PBEsol predicts that ZrTa₃Si₄ (No. 25) (P = 6 GPa) has a distance from tantalum to the furthest atom in its first coordination sphere of 2.984 Å and a volumetric strain of -4.728 %. r2SCAN predicts that Ta2Nb3C5 (Immm) (+1.5% uniaxial strain along [100]) has a distance from tantalum to the furthest atom in its first coordination sphere of 2.248 Å and an avg. transverse strain ε_T of -0.334 %. PBE predicts that MgSnTa2O8 (Amm2) has a distance from tantalum to the furthest atom in its first coordination sphere of 2.145 Å. PBEsol gives Ta₃NbO₁₀ (No. 6) (under biaxial strain of +1% in the (001) plane) a distance from tantalum to the furthest atom in its first coordination sphere of 2.185 Å and an ε_⊥ (normal to the (001) plane) of -0.852 %. r2SCAN predicts that TaVO₅ (No. 11) (under biaxial strain of +1.5% in the (010) plane) has a distance from tantalum to the furthest atom in its first coordination sphere of 2.281 Å and an ε_⊥ (normal to the (010) plane) of -1.100 %. r2SCAN gives TiTa₂NbC₄ (No. 65) a distance from tantalum to the furthest atom in its first coordination sphere of 2.221 Å. PBEsol gives TaWCN (No. 25) (under biaxial strain of +2% in the (001) plane) a distance from tantalum to the furthest atom in its first coordination sphere of 2.241 Å and an ε_⊥ (normal to the (001) plane) of -1.078 %. PBE gives NaLiTaNbO₆ (No. 5) (uniaxial [001] strain of -1%) a distance from tantalum to the furthest atom in its first coordination sphere of 2.053 Å and an avg. transverse strain ε_T of 0.075 %. PBE+D3(BJ) gives Ta₂PdS₆ (No. 12) (uniaxial [010] strain of +3%) a distance from tantalum to the furthest atom in its first coordination sphere of 2.587 Å and an avg. transverse strain ε_T of -0.588 %. r2SCAN gives LaTaO₄ (No. 13) (uniaxial [001] strain of -1%) a distance from tantalum to the furthest atom in its first coordination sphere of 2.208 Å and an avg. transverse strain ε_T of 0.365 %. r2SCAN gives ZrTa7C8 (P2/m) (at 7.5 GPa) a distance from tantalum to the furthest atom in its first coordination sphere of 2.237 Å and a volumetric strain of -2.187 %. PBEsol predicts that TiTaNbN₃ (No. 25) (uniaxial [001] strain of +2%) has a distance from tantalum to the furthest atom in its first coordination sphere of 2.199 Å and an avg. transverse strain ε_T of -0.421 %. PBEsol predicts that YTaO₄ (No. 4) (under biaxial strain of -1% in the (001) plane) has a distance from tantalum to the furthest atom in its first coordination sphere of 2.126 Å and an ε_⊥ (normal to the (001) plane) of 0.965 %. PBEsol gives Ta₂NbC₃ (No. 71) (uniaxial [100] strain of -3.6%) a distance from tantalum to the furthest atom in its first coordination sphere of 2.232 Å and an avg. transverse strain ε_T of 0.947 %. PBE+D3(BJ) gives TaW₃S₈ (No. 8) (under biaxial strain of -1% in the (100) plane) a distance from tantalum to the furthest atom in its first coordination sphere of 2.457 Å and an ε_⊥ (normal to the (100) plane) of 0.411 %. PBE predicts that Y2TaNbO8 (Immm) (at 20 GPa) has a distance from tantalum to the furthest atom in its first coordination sphere of 2.015 Å and a volumetric strain of -9.188 %.